First-principles data

fcc Rh Σ3(112)[11̄0] symmetrical tilt grain boundary with H solute, most favorable segregation site, 1 solute per 0.71 nm²
functional: r2SCAN
closest H-Rh separation at the solute atom: 1.82 angstrom
atoms-in-molecules (AIM) charge of the H solute atom: -0.12 e
V_Voronoi of the H solute: 9.5 Å3

interstitial H at the Σ3 (112)[1-10] symmetric tilt grain boundary in CsCl-type RhAl, most stable site, one solute atom per 0.87 nm²
functional: r2SCAN
closest H-Rh separation at the solute atom: 1.69 angstrom
closest H-Al separation at the solute atom: 2.18 angstrom
atoms-in-molecules (AIM) charge of the H solute atom: -0.38 e
V_Voronoi of the H solute: 8.3 Å3